Calculated properties

Task: estimate the r2SCAN+rVV10 result for Rb2Ti2As2H (space group I4/mmm).
Answer: volume per atom 22.0 Å³ per atom

Task: estimate the r²SCAN result for CsPaO3 (space group #221).
Answer: volume per atom 17.4 Å³ per atom